{"formula": "Ti5WC5", "sg": "C2/m", "xc": "r2SCAN meta-GGA", "plasma frequency [eV]": 3.72, "rms Fermi velocity [×10⁵ m/s]": 3.74, "resistivity times mean free path [×10⁻¹⁶ Ω m²]": 14.7, "lowest plasma frequency [eV]": 3.36, "highest plasma frequency [eV]": 3.95, "resistivity times mean free path along best axis [×10⁻¹⁶ Ω m²]": 12.8}
{"formula": "La3RhAuO", "sg": "P21/m", "xc": "r2SCAN meta-GGA", "plasma frequency [eV]": 1.88, "rms Fermi velocity [×10⁵ m/s]": 2.59, "resistivity times mean free path [×10⁻¹⁶ Ω m²]": 39.5, "lowest plasma frequency [eV]": 1.47, "highest plasma frequency [eV]": 2.16, "resistivity times mean free path along best axis [×10⁻¹⁶ Ω m²]": 31.5}
{"formula": "RhAu3Sn6", "sg": "P21/c", "xc": "r2SCAN meta-GGA", "plasma frequency [eV]": 3.51, "rms Fermi velocity [×10⁵ m/s]": 5.41, "resistivity times mean free path [×10⁻¹⁶ Ω m²]": 23.3, "lowest plasma frequency [eV]": 3.41, "highest plasma frequency [eV]": 3.67, "resistivity times mean free path along best axis [×10⁻¹⁶ Ω m²]": 21.7}
{"formula": "L12 Pd3Cu", "xc": "r2SCAN meta-GGA", "plasma frequency [eV]": 6.67, "rms Fermi velocity [×10⁵ m/s]": 4.67, "resistivity times mean free path [×10⁻¹⁶ Ω m²]": 6.32}
{"formula": "Ca4Au5Ge2", "sg": "P2/m", "xc": "r2SCAN meta-GGA", "plasma frequency [eV]": 3.75, "rms Fermi velocity [×10⁵ m/s]": 5.51, "resistivity times mean free path [×10⁻¹⁶ Ω m²]": 21.0, "lowest plasma frequency [eV]": 3.43, "highest plasma frequency [eV]": 4.00, "resistivity times mean free path along best axis [×10⁻¹⁶ Ω m²]": 19.4}
{"formula": "Ca4IrIn", "sg": "P-1", "xc": "r2SCAN meta-GGA", "plasma frequency [eV]": 2.17, "rms Fermi velocity [×10⁵ m/s]": 3.66, "resistivity times mean free path [×10⁻¹⁶ Ω m²]": 41.2, "lowest plasma frequency [eV]": 1.85, "highest plasma frequency [eV]": 2.58, "resistivity times mean free path along best axis [×10⁻¹⁶ Ω m²]": 31.3}
{"formula": "Mg4Pd2GeSi", "sg": "P-6m2", "xc": "r2SCAN meta-GGA", "plasma frequency [eV]": 4.74, "rms Fermi velocity [×10⁵ m/s]": 7.21, "resistivity times mean free path [×10⁻¹⁶ Ω m²]": 18.0, "lowest plasma frequency [eV]": 2.74, "highest plasma frequency [eV]": 5.47, "resistivity times mean free path along best axis [×10⁻¹⁶ Ω m²]": 14.2}
{"formula": "Ba2Bi", "sg": "Pnma", "xc": "r2SCAN+rVV10", "plasma frequency [eV]": 0.46, "rms Fermi velocity [×10⁵ m/s]": 2.19, "resistivity times mean free path [×10⁻¹⁶ Ω m²]": 553, "lowest plasma frequency [eV]": 0.41, "highest plasma frequency [eV]": 0.50, "resistivity times mean free path along best axis [×10⁻¹⁶ Ω m²]": 476}
{"formula": "Zr3NbN3", "sg": "Cmcm", "xc": "r2SCAN meta-GGA", "plasma frequency [eV]": 4.15, "rms Fermi velocity [×10⁵ m/s]": 4.31, "resistivity times mean free path [×10⁻¹⁶ Ω m²]": 13.8, "lowest plasma frequency [eV]": 3.98, "highest plasma frequency [eV]": 4.38, "resistivity times mean free path along best axis [×10⁻¹⁶ Ω m²]": 13.1}
{"formula": "CrMnPt6", "sg": "P4/mmm", "xc": "r2SCAN meta-GGA", "plasma frequency [eV]": 3.41, "rms Fermi velocity [×10⁵ m/s]": 2.28, "resistivity times mean free path [×10⁻¹⁶ Ω m²]": 12.1, "lowest plasma frequency [eV]": 2.65, "highest plasma frequency [eV]": 3.73, "resistivity times mean free path along best axis [×10⁻¹⁶ Ω m²]": 10.2}
{"formula": "W5Mo4", "sg": "C2/m", "xc": "r2SCAN meta-GGA", "plasma frequency [eV]": 7.20, "rms Fermi velocity [×10⁵ m/s]": 8.35, "resistivity times mean free path [×10⁻¹⁶ Ω m²]": 8.41, "lowest plasma frequency [eV]": 6.97, "highest plasma frequency [eV]": 7.42, "resistivity times mean free path along best axis [×10⁻¹⁶ Ω m²]": 7.87}
{"formula": "Ni2MnS4", "sg": "Imma", "xc": "r2SCAN meta-GGA", "plasma frequency [eV]": 2.59, "rms Fermi velocity [×10⁵ m/s]": 3.24, "resistivity times mean free path [×10⁻¹⁶ Ω m²]": 26.9, "lowest plasma frequency [eV]": 2.48, "highest plasma frequency [eV]": 2.68, "resistivity times mean free path along best axis [×10⁻¹⁶ Ω m²]": 24.0}
{"formula": "Mg3Au2Ga4", "sg": "C2/m", "xc": "r2SCAN meta-GGA", "plasma frequency [eV]": 5.73, "rms Fermi velocity [×10⁵ m/s]": 8.91, "resistivity times mean free path [×10⁻¹⁶ Ω m²]": 14.1, "lowest plasma frequency [eV]": 5.23, "highest plasma frequency [eV]": 6.07, "resistivity times mean free path along best axis [×10⁻¹⁶ Ω m²]": 12.8}
{"formula": "Ca2AgZn4Si3", "sg": "P-4m2", "xc": "r2SCAN meta-GGA", "plasma frequency [eV]": 4.32, "rms Fermi velocity [×10⁵ m/s]": 7.53, "resistivity times mean free path [×10⁻¹⁶ Ω m²]": 21.4, "lowest plasma frequency [eV]": 2.61, "highest plasma frequency [eV]": 4.96, "resistivity times mean free path along best axis [×10⁻¹⁶ Ω m²]": 16.5}
{"formula": "YVGe", "sg": "P4/nmm", "xc": "r2SCAN meta-GGA", "plasma frequency [eV]": 3.07, "rms Fermi velocity [×10⁵ m/s]": 4.24, "resistivity times mean free path [×10⁻¹⁶ Ω m²]": 22.7, "lowest plasma frequency [eV]": 1.75, "highest plasma frequency [eV]": 3.55, "resistivity times mean free path along best axis [×10⁻¹⁶ Ω m²]": 17.2}
{"formula": "CaBi", "sg": "P4/mmm", "xc": "r2SCAN+rVV10", "plasma frequency [eV]": 6.58, "rms Fermi velocity [×10⁵ m/s]": 12.5, "resistivity times mean free path [×10⁻¹⁶ Ω m²]": 14.4, "lowest plasma frequency [eV]": 2.39, "highest plasma frequency [eV]": 7.88, "resistivity times mean free path along best axis [×10⁻¹⁶ Ω m²]": 10.1}
{"formula": "SrCuAs2", "sg": "I4/mmm", "xc": "r2SCAN meta-GGA", "plasma frequency [eV]": 4.74, "rms Fermi velocity [×10⁵ m/s]": 5.79, "resistivity times mean free path [×10⁻¹⁶ Ω m²]": 15.6, "lowest plasma frequency [eV]": 1.09, "highest plasma frequency [eV]": 5.75, "resistivity times mean free path along best axis [×10⁻¹⁶ Ω m²]": 10.9}
{"formula": "CaGaAl", "sg": "P6_3mc", "xc": "r2SCAN meta-GGA", "plasma frequency [eV]": 2.11, "rms Fermi velocity [×10⁵ m/s]": 5.93, "resistivity times mean free path [×10⁻¹⁶ Ω m²]": 68.1, "lowest plasma frequency [eV]": 1.57, "highest plasma frequency [eV]": 2.34, "resistivity times mean free path along best axis [×10⁻¹⁶ Ω m²]": 57.2}
{"formula": "Ba4Au5Ge3", "sg": "Cm", "xc": "r2SCAN meta-GGA", "plasma frequency [eV]": 1.83, "rms Fermi velocity [×10⁵ m/s]": 3.46, "resistivity times mean free path [×10⁻¹⁶ Ω m²]": 55.0, "lowest plasma frequency [eV]": 0.88, "highest plasma frequency [eV]": 2.49, "resistivity times mean free path along best axis [×10⁻¹⁶ Ω m²]": 31.3}
{"formula": "Sc3AuN", "sg": "C2/c", "xc": "r2SCAN meta-GGA", "plasma frequency [eV]": 2.84, "rms Fermi velocity [×10⁵ m/s]": 2.62, "resistivity times mean free path [×10⁻¹⁶ Ω m²]": 18.5, "lowest plasma frequency [eV]": 2.70, "highest plasma frequency [eV]": 3.05, "resistivity times mean free path along best axis [×10⁻¹⁶ Ω m²]": 15.9}
{"formula": "VRhIr", "sg": "Cmcm", "xc": "r2SCAN meta-GGA", "plasma frequency [eV]": 4.78, "rms Fermi velocity [×10⁵ m/s]": 3.51, "resistivity times mean free path [×10⁻¹⁶ Ω m²]": 8.24, "lowest plasma frequency [eV]": 3.69, "highest plasma frequency [eV]": 6.35, "resistivity times mean free path along best axis [×10⁻¹⁶ Ω m²]": 4.84}
{"formula": "Ba2AsTe4", "sg": "P2_1/m", "xc": "r2SCAN+rVV10", "plasma frequency [eV]": 2.75, "rms Fermi velocity [×10⁵ m/s]": 8.26, "resistivity times mean free path [×10⁻¹⁶ Ω m²]": 53.8, "lowest plasma frequency [eV]": 0.34, "highest plasma frequency [eV]": 4.72, "resistivity times mean free path along best axis [×10⁻¹⁶ Ω m²]": 18.2}
{"formula": "Y3Pd2Ga4", "sg": "C2/m", "xc": "r2SCAN meta-GGA", "plasma frequency [eV]": 2.88, "rms Fermi velocity [×10⁵ m/s]": 4.76, "resistivity times mean free path [×10⁻¹⁶ Ω m²]": 30.8, "lowest plasma frequency [eV]": 2.03, "highest plasma frequency [eV]": 3.73, "resistivity times mean free path along best axis [×10⁻¹⁶ Ω m²]": 20.2}
{"formula": "Ba8RhAu2Ga", "sg": "Cmmm", "xc": "r2SCAN meta-GGA", "plasma frequency [eV]": 1.78, "rms Fermi velocity [×10⁵ m/s]": 2.70, "resistivity times mean free path [×10⁻¹⁶ Ω m²]": 44.1, "lowest plasma frequency [eV]": 1.57, "highest plasma frequency [eV]": 1.97, "resistivity times mean free path along best axis [×10⁻¹⁶ Ω m²]": 38.5}
{"formula": "NdCo2Ge2", "sg": "I4/mmm", "xc": "r2SCAN meta-GGA", "plasma frequency [eV]": 3.36, "rms Fermi velocity [×10⁵ m/s]": 3.59, "resistivity times mean free path [×10⁻¹⁶ Ω m²]": 16.7, "lowest plasma frequency [eV]": 3.05, "highest plasma frequency [eV]": 3.89, "resistivity times mean free path along best axis [×10⁻¹⁶ Ω m²]": 13.0}
{"formula": "ScMo2AlC2 MAX phase", "xc": "r2SCAN meta-GGA", "plasma frequency [eV]": 2.75, "rms Fermi velocity [×10⁵ m/s]": 2.67, "resistivity times mean free path [×10⁻¹⁶ Ω m²]": 21.0, "lowest plasma frequency [eV]": 2.33, "highest plasma frequency [eV]": 2.93, "resistivity times mean free path along best axis [×10⁻¹⁶ Ω m²]": 19.3}
{"formula": "Tm2RuB6", "sg": "Pbam", "xc": "r2SCAN meta-GGA", "plasma frequency [eV]": 1.68, "rms Fermi velocity [×10⁵ m/s]": 3.58, "resistivity times mean free path [×10⁻¹⁶ Ω m²]": 68.1, "lowest plasma frequency [eV]": 1.20, "highest plasma frequency [eV]": 1.88, "resistivity times mean free path along best axis [×10⁻¹⁶ Ω m²]": 55.4}
{"formula": "Hf2ZrAgN", "sg": "P4/mmm", "xc": "r2SCAN meta-GGA", "plasma frequency [eV]": 4.05, "rms Fermi velocity [×10⁵ m/s]": 5.05, "resistivity times mean free path [×10⁻¹⁶ Ω m²]": 15.3, "lowest plasma frequency [eV]": 3.95, "highest plasma frequency [eV]": 4.24, "resistivity times mean free path along best axis [×10⁻¹⁶ Ω m²]": 14.4}
{"formula": "FeNi8Pd3", "sg": "Pm", "xc": "r2SCAN meta-GGA", "plasma frequency [eV]": 4.87, "rms Fermi velocity [×10⁵ m/s]": 3.50, "resistivity times mean free path [×10⁻¹⁶ Ω m²]": 10.7, "lowest plasma frequency [eV]": 4.09, "highest plasma frequency [eV]": 5.98, "resistivity times mean free path along best axis [×10⁻¹⁶ Ω m²]": 5.86}
{"formula": "La3Rh2Ge3", "sg": "Cmcm", "xc": "r2SCAN meta-GGA", "plasma frequency [eV]": 2.53, "rms Fermi velocity [×10⁵ m/s]": 3.16, "resistivity times mean free path [×10⁻¹⁶ Ω m²]": 26.6, "lowest plasma frequency [eV]": 1.72, "highest plasma frequency [eV]": 3.34, "resistivity times mean free path along best axis [×10⁻¹⁶ Ω m²]": 16.8}
{"formula": "BaCa2LaIn4", "sg": "R-3m", "xc": "r2SCAN meta-GGA", "plasma frequency [eV]": 3.93, "rms Fermi velocity [×10⁵ m/s]": 5.72, "resistivity times mean free path [×10⁻¹⁶ Ω m²]": 19.5, "lowest plasma frequency [eV]": 3.93, "highest plasma frequency [eV]": 3.95, "resistivity times mean free path along best axis [×10⁻¹⁶ Ω m²]": 19.3}
{"formula": "ScFeCoP2", "sg": "I-4m2", "xc": "r2SCAN meta-GGA", "plasma frequency [eV]": 3.77, "rms Fermi velocity [×10⁵ m/s]": 3.90, "resistivity times mean free path [×10⁻¹⁶ Ω m²]": 14.5, "lowest plasma frequency [eV]": 3.26, "highest plasma frequency [eV]": 4.62, "resistivity times mean free path along best axis [×10⁻¹⁶ Ω m²]": 10.9}